Calculated properties

Within HISS, a 2D sheet of orthorhombic CaSn₂S₅ (calcium tin sulfide) (space group Pmmn) (2-layer stack) is found to have a CBM depth below vacuum of 4.6 eV.

Within HSE, the (100) surface of orthorhombic RbK₂I₃ (rubidium potassium iodide) (space group Immm) (t_film = 10.0 Å) is found to have a CBM depth below vacuum of 1.6 eV.

The (100) surface of tetragonal As₄CdGeIn₂ (space group I4̄2m) (t_film = 9.0 Å) was studied in HSE, where its CBM depth below vacuum equals 4.3 eV.

Within HSE12s, the (010) surface of orthorhombic Ag₂SiTe₃ (space group Cmc2₁) (t_film = 3.8 Å) is found to have a CBM depth below vacuum of 3.7 eV.

The (112̄0) surface of trigonal Al₂BGaP₄ (space group P3m1) (t_film = 3.7 Å) was studied in HSE, where its CBM depth below vacuum equals 3.7 eV.

The (010) surface of monoclinic La₆PtSe₅ (lanthanum platinum selenide) (space group C2/m) (t_film = 6.4 Å) was studied in r2SCAN+SOC, where its CBM depth below vacuum equals 2.6 eV.

Within optB88-vdW, the (001) surface of cubic TiSe₂ (titanium selenide) (space group Fd3̄m) (t_film = 5.0 Å) is found to have a CBM depth below vacuum of 5.3 eV.

The (112̄0) surface of trigonal LaO₆PtSb (space group P312) (t_film = 10.5 Å) was studied in HSE, where its CBM depth below vacuum equals 4.6 eV.

Within GGA-PBEsol, the (010) surface of PbCd2ZnSe4 (space group Cm) (8.5 Å film) is found to have a CBM depth below vacuum of 3.9 eV.

A Ni-on-Li substitution in a sheet of H₂LiN (doped with 8.33% nickel) was studied in DFT-LDA (remark: doubtful), where its CBM depth below vacuum equals 4.1 eV.

Within HSE, the (100) surface of orthorhombic Ac₄CoCl₅ (actinium cobalt chloride) (space group Immm) (t_film = 8.0 Å) (remark: doubtful: this k-mesh is coarse for a metal) is found to have a CBM depth below vacuum of 2.3 eV.

The (010) surface of OsBiSe (space group P21/c) (6.4 Å film) was studied in rev-vdW-DF2, where its CBM depth below vacuum equals 4.5 eV.

The (110) surface of LaNiBi (space group F-43m) (4.7 Å film) was studied in rMS-RPBEl, where its CBM depth below vacuum equals 2.3 eV.

Within GGA-PBEsol, the (100) surface of monoclinic Cs₂BaI₄ (cesium barium iodide) (space group C2/m) (t_film = 13.4 Å) is found to have a CBM depth below vacuum of 1.9 eV.

The (10-11) surface of InCrO3 (space group R-3) (8.6 Å film) was studied in r2SCAN+rVV10, where its CBM depth below vacuum equals 4.6 eV.

The (112̄0) surface of hexagonal KInO₂ (potassium indium oxide) (space group P6₃/mmc) (t_film = 5.0 Å) was studied in GGA-PBEsol, where its CBM depth below vacuum equals 2.6 eV.

Within HSE12, the (100) surface of SrO2 (space group Cmcm) (12.9 Å film) is found to have a CBM depth below vacuum of 1.0 eV.

A neutral Sn antisite on the Pt site (site 1 of 2) in a sheet of SnPt₃S₈ (tin platinum sulfide) (36-atom host supercell) was studied in HSE, where its CBM depth below vacuum equals 4.4 eV.

The (010) surface of monoclinic CdHg₄ZnS₆ (cadmium mercury zinc sulfide) (space group Cm) (t_film = 6.1 Å) was studied in GGA-PBEsol, where its CBM depth below vacuum equals 4.5 eV.

A sheet of GaSe was studied in DFT-LDA, where its CBM depth below vacuum equals 4.0 eV.

The (112̄0) surface of rhombohedral CsLaTe₂ (cesium lanthanum telluride) (space group R3̄m) (t_film = 7.0 Å) was studied in HSE, where its CBM depth below vacuum equals 2.5 eV.

Within DFT-LDA, the (010) surface of monoclinic Sc₂Se₃ (scandium selenide) (space group P2₁/m) (t_film = 3.8 Å) is found to have a CBM depth below vacuum of 4.6 eV.

Within HSE, the (001) surface of ullmannite-type IrSbSe (t_film = 6.2 Å) is found to have a CBM depth below vacuum of 4.3 eV.

Within r²SCAN, the (010) surface of triclinic CsLiCdO₂ (cesium lithium cadmium oxide) (space group P1̄) (t_film = 22.5 Å) is found to have a CBM depth below vacuum of 2.0 eV.